| formula | space group | functional | result |
|---|---|---|---|
| tetragonal PrCoSi | P4/nmm | r2SCAN | formation energy -0.6 eV per atom |
| Hf5H4S2 | I4/mmm | HSE06 | theoretical band gap 0.0 eV |
| tetragonal Zr₂O₂SeS | P4/nmm | r2SCAN+rVV10 | exfoliation energy 25.3 meV/Å² |
| monoclinic CsAsO₃ | P2₁/c | r2SCAN+rVV10 | theoretical band gap 4.4 eV |